Calculated properties

Calculations on the band of the C-C stretch of CH bonded to two C and Ru (the higher in wavenumber of 2 such; 2 modes per cell) at the reacting site after the step Si-H* + RuCp2 → Si-Ru(C5H5)* + CpH on H-saturated Si(100)-2×1 (two H per dimer, one on each Si) (A_cell = 1.2 nm²) with GGA-PBEsol (remark: not checked against measurements; the product may have lower forms; rough, from few k-points) yield an infrared intensity (per cell, summed over both in-plane directions) of 63 km/mol.

With rev-vdW-DF2, we obtain for the band of the O-H stretch of weakly hydrogen-bonded OH bonded to Si (one mode per cell) at the reacting site before the step O-H* + Ru(EtCp)(dmpd) → O-Ru(EtCp)* + Hdmpd (dmpd = 2,4-dimethylpentadienyl) on Q³ α-cristobalite SiO2(101) surface (4.9 SiOH nm⁻²) (A_cell = 1.6 nm²) (remark: not checked against measurements) an infrared intensity (per cell, field normal to the surface) of 17 km/mol.